First-principles data

hexagonal Si in P6_3/mmc, Al substituting for Si at the I3-type (T2) stacking fault on the (0001) plane, charge state -1, relative to its bulk site; HSE06 on r2SCAN geometries (VASP) (remark: not checked against measurements); site energy (1.2 Å from the fault's middle, in hexagonal stacking): 0.022 eV; site energy (2.0 Å from the fault's middle, in cubic stacking): 0.031 eV; site energy (5.1 Å from the fault's middle, in hexagonal stacking): 0.022 eV
SiC in F-43m, Te on Si's site at the intrinsic stacking fault on (111), charge 0, relative to its site in the bulk; PBEsol on rescaled r2SCAN geometries (VASP) (remark: not checked against measurements; the charge may not stay on the guest; a lower structure may be missing); site energy (0.3 Å from the fault's middle towards the cation face, in hexagonal stacking): 0.674 eV; site energy (2.2 Å from the fault's middle towards the anion face, in hexagonal stacking): 0.656 eV; site energy (4.7 Å from the fault's middle towards the anion face, in cubic stacking): 0.300 eV